## Co3 Cu3 W2 (R32, #155)
DFT (r2SCAN) results
D_calc: 12.64 g cm⁻³
average nearest-neighbour interatomic distance: 2.375 Å
a-axis length: 6.781 Å
unit-cell parameter c: 7.278 Å
average distance d_avg from Cu to the 14 nearest atoms: 2.675 Å

## LaScCu2Ni2 (P-3m1)
DFT (r2SCAN) results
D_calc: 6.817 g cm⁻³
average nearest-neighbour interatomic distance: 2.591 Å
a-axis length: 4.152 Å
unit-cell parameter c: 6.990 Å
average distance d_avg from Cu to the 7 nearest atoms: 2.603 Å
average distance d_avg from Ni to the 7 nearest atoms: 2.600 Å

## Bi1 O8 Ta1 Y2 (I-4m2, #119)
hybrid DFT (HSE06) results
D_calc: 6.396 g cm⁻³
average nearest-neighbour interatomic distance: 1.970 Å
a-axis length: 7.281 Å
unit-cell parameter c: 6.815 Å
average distance d_avg from Bi to the 4 nearest atoms: 1.969 Å
average distance d_avg from Ta to the 4 nearest atoms: 1.846 Å

## Al3NiTe4Br4 (P1)
rev-vdW-DF2 results
D_calc: 4.905 g cm⁻³
average nearest-neighbour interatomic distance: 2.545 Å
a-axis length: 7.181 Å
b lattice parameter: 7.450 Å
unit-cell parameter c: 7.931 Å
average distance d_avg from Ni to the 6 nearest atoms: 2.691 Å

## Fr3K2AgP2 (R-3m)
DFT (r2SCAN) results
D_calc: 5.194 g cm⁻³
average nearest-neighbour interatomic distance: 3.150 Å
a-axis length: 6.061 Å
unit-cell parameter c: 27.64 Å
average nearest-neighbor distance for phosphorus atoms: 2.472 Å

## Ag1 Br3 Cs1 (I4/mmm, #139)
DFT (r2SCAN) results
D_calc: 4.904 g cm⁻³
average nearest-neighbour interatomic distance: 2.830 Å
a-axis length: 7.644 Å
unit-cell parameter c: 11.14 Å
average distance d_avg from Cs to the 12 nearest atoms: 3.864 Å

## Cd2SnPbAs2Sb2 (P1)
DFT (r2SCAN) results
D_calc: 6.056 g cm⁻³
average nearest-neighbour interatomic distance: 2.704 Å
a-axis length: 6.394 Å
b lattice parameter: 6.398 Å
unit-cell parameter c: 7.736 Å
average distance d_avg from Sn to the 4 nearest atoms: 2.735 Å

## KBaMo6Te6 (P-6)
DFT (r2SCAN) results
D_calc: 6.718 g cm⁻³
average nearest-neighbour interatomic distance: 2.864 Å
a-axis length: 9.710 Å
unit-cell parameter c: 4.595 Å
average distance d_avg from Ba to the 12 nearest atoms: 3.775 Å
average distance d_avg from K to the 12 nearest atoms: 3.786 Å